Calculated properties

Calculations on a (10-10)-oriented surface of LaCuIn (space group P-62m, #189) with DFT (r2SCAN) yield a work function of 2.77 eV. With the study of adsorption in HSE06+D4 (starting from r2SCAN's structures), we obtain for a (010)-oriented surface of AgMg2InS4 (space group Pmn21, #31) (slab: large) a HSE06-D4 adsorption energy of CO of -0.42 eV. Calculations on a (10-1)-oriented surface of SnGeTe2 (space group Pm, #6) with r2SCAN+rVV10 yield a surface energy γ of 0.38 J/m^2. Calculations on a neutral molybdenum vacancy in alpha-MnMoO4 (space group C2/m, #12) with DFT (r2SCAN) yield a total magnetic moment change ΔM upon vacancy formation of 2 μB. Calculations on Cs3Fe2Cl9 (space group P-3m1, #164) with r2SCAN+U+rVV10 yield a calculated density of 3.58 g/cm3 and an energy above the lowest-energy combination of other phases of 29 meV atom⁻¹. Calculations on Cs2GaF5 (space group P4/mmm, #123) with r2SCAN+rVV10 yield a rigidity modulus of 16 GPa and an E of 41 GPa. Calculations on Au9Si2O8(NO3) (space group P1, #1) with DFT (r2SCAN) yield a bulk modulus B of 45 GPa. With hybrid DFT (HSE06), we obtain for HfSnO4 (space group P2/c, #13) (carriers: electrons) a m_e* (HSE06, lightest direction) of 0.39 m0, a maximum eigenvalue of the electron effective mass tensor at the HSE06 level of 0.84 m0, an assured DOS mass m_d* for electrons from HSE06 of 0.48 m0, an n-type Fermi surface complexity factor N_v*K* from HSE06 of 1, an assured electron complexity factor (HSE06) of 1 and a HSE06 minimum direct CB1–CB2 splitting near the CBM of 1.23 eV.